Simulation summary

| Crystal | System | Functional | Remark | lg(k/s⁻¹) at 200 °C | lg(k/s⁻¹) at 300 °C | lg(k/s⁻¹) at 400 °C |
|---|---|---|---|---|---|---|
| N out-diffusion at the Rh(111) surface | the most weakly bound atom of an adsorbed layer of 5.3 N atoms/nm² (3 per cell), with the others left on the surface, from its most stable site up to 2.15 Å deep to that on the surface | r²SCAN+rVV10 + harmonic transition-state theory on rescaled rev-vdW-DF2 geometries and vibrations | not checked against measurements; the slab may have a lower magnetic state | 6.1 | 7.3 | 8.2 |